First-principles data

r2SCAN+DMFT at 600 K with a fixed double counting, paramagnetic, with an assumed rate for phonons run on CoNiSi [Pnma, #62], double counting: fixed, kelvin: 600 (remark: with mostly assumed scattering) finished: paramagnetic-state thermoelectric power at 600 K from dynamical mean-field theory = -26 μV/K
r2SCAN+DMFT at 600 K with a fixed double counting, paramagnetic, with an assumed rate for phonons run on DyFe2B2 [I4/mmm, #139] (remark: with mostly assumed scattering) finished: paramagnetic-state thermoelectric power at 600 K from dynamical mean-field theory = -15 μV/K